Calculated properties

Compound  Symmetry  Case  Method  Result
Al5Ga3As6Sb2  Cm  tellurium dopant on an antimony site (Te_Sb) (next to 3 Al and 1 Ga), 1 in every 6 substituted  DFT (PBEsol)  calculated gap between filled and empty levels 0.000 eV
MnCaAsH(100) surface  P4/nmm  t_film = 5.7 Å  DFT (r2SCAN)  density of states within about 0.2 eV of the Fermi level 0.330 states/eV per atom; spin polarisation near the Fermi level 44.89 %; largest spin moment on one atom 3.829 μB